DFT results

Mo3NbC2N2 in P3m1, +3.6% isotropic strain within the (0001) plane by r²SCAN+D3(BJ) => density of states within about 0.2 eV of the Fermi energy 0.289 states/eV per atom, strain energy 54.54 meV per atom, direction-averaged in-plane stress σ_ip (positive for tension) 21.91 GPa
bixbyite aluminium oxide in Ia-3 by LDA (remark: doubtful: it includes the strain energy of another functional's geometry) => formation enthalpy -3.44 eV atom⁻¹; vs observed: Al2O3 (α, R-3c): formation enthalpy -1675.7 kJ/mol